Calculated properties

Compound; Symmetry; System; Functional; Remark; Result
NbRhAs2; Pnma; (001) face, d_slab = 12.7 Å; r²SCAN; -; density of states within about 0.2 eV of the Fermi level 0.586 states/eV per atom
V4NiGa; Cmmm; (010) face, d_slab = 6.2 Å; HSE12; -; density of states within about 0.2 eV of the Fermi level 0.590 states/eV per atom
LaCoNiP2; I-4m2; -; r²SCAN; -; "density of states within about 0.2 eV of the Fermi level 0.423 states/eV per atom; spin polarisation near the Fermi level 9.97 %; largest spin moment on one atom 1.212 μB"
Ti2NbRu6Al3; P-3m1; (10-10) face, d_slab = 7.4 Å; r²SCAN+SOC; -; density of states within about 0.2 eV of the Fermi level 0.676 states/eV per atom
NiAu2Zn; P4mm; -; r²SCAN+rVV10; -; "density of states within about 0.2 eV of the Fermi level 0.373 states/eV per atom; mean Fermi velocity 6.733 10⁵ m/s"
NbIr; -; (001) film, about 10 Å thick; PBEsol; -; density of states within about 0.2 eV of the Fermi level 0.791 states/eV per atom
SrNbIr; P4/nmm; (100) face, d_slab = 11.3 Å; MS-PBEl; -; density of states within about 0.2 eV of the Fermi level 1.036 states/eV per atom
Ni2B; Pnma; (010) face, d_slab = 9.6 Å; PBEsol; -; density of states within about 0.2 eV of the Fermi level 0.548 states/eV per atom
Zr2CoNi; P21/m; (010) surface, 6.0 Å film; TASK; -; density of states within about 0.2 eV of the Fermi level 0.746 states/eV per atom
CrRu3; Imm2; (100) face, d_slab = 4.0 Å; r²SCAN; doubtful: a missing or small moment may come from starting with too little spin, or none; density of states within about 0.2 eV of the Fermi level 1.326 states/eV per atom
Fe7Co; P-6m2; (11-20) face, d_slab = 6.1 Å; PBEsol; doubtful; "density of states within about 0.2 eV of the Fermi level 1.215 states/eV per atom; spin polarisation near the Fermi level 2.81 %; largest spin moment on one atom 2.643 μB"
GdFe2B2; I4/mmm; (101) face, d_slab = 10.0 Å; rev-vdW-DF2+U+SOC; -; "density of states within about 0.2 eV of the Fermi level 0.818 states/eV per atom; largest spin moment on one atom 6.884 μB; largest orbital moment on one atom, in size 0.034 μB"
YCo2Ge2; P4/nmm; (100) face, d_slab = 4.0 Å; LDA; doubtful; density of states within about 0.2 eV of the Fermi level 0.968 states/eV per atom
MnPt2Ni9; -; (0001) film, slab thickness ca. 12 Å, Miller indices {111} referred to the underlying cubic lattice; r²SCAN; -; "density of states within about 0.2 eV of the Fermi level 0.662 states/eV per atom; spin polarisation near the Fermi level -66.72 %; largest spin moment on one atom 3.784 μB"
Sc4Rh2CuZn; R-3m; (10-10) face, d_slab = 3.9 Å; r²SCAN+rVV10; -; density of states within about 0.2 eV of the Fermi level 0.839 states/eV per atom
CaPdAgSi2; I-4m2; -; HSE06; -; density of states within about 0.2 eV of the Fermi level 0.358 states/eV per atom
Sr2NiCu3Si2; P3m1; -; r²SCAN+rVV10; -; density of states within about 0.2 eV of the Fermi level 0.377 states/eV per atom
PdZnIn4; P4/mmm; (101) surface, 11.1 Å film; r²SCAN+SOC; -; density of states within about 0.2 eV of the Fermi level 0.417 states/eV per atom
Au3Ag; P-6m2; (11-20) face, d_slab = 5.7 Å; r²SCAN; -; density of states within about 0.2 eV of the Fermi level 0.351 states/eV per atom
Ca3Ni2Ga3; C2/m; (010) surface, 8.2 Å film; HSE06; -; density of states within about 0.2 eV of the Fermi level 0.358 states/eV per atom
Hf4TiC5; -; (100) film, slab thickness ca. 7 Å, Miller indices {310} referred to the underlying cubic lattice; SOGGA; -; density of states within about 0.2 eV of the Fermi level 0.124 states/eV per atom
Zr4Ta2C5; C2/m; (010) surface, 9.7 Å film; MS0; -; density of states within about 0.2 eV of the Fermi level 0.580 states/eV per atom
PtSi; -; (110) film, thickness ≈ 8 Å; r²SCAN; -; density of states within about 0.2 eV of the Fermi level 0.334 states/eV per atom
Co4Ga3Al; P4/mmm; (110) face, d_slab = 4.0 Å; r²SCAN; -; "density of states within about 0.2 eV of the Fermi level 0.319 states/eV per atom; spin polarisation near the Fermi level -20.60 %; largest spin moment on one atom 1.645 μB"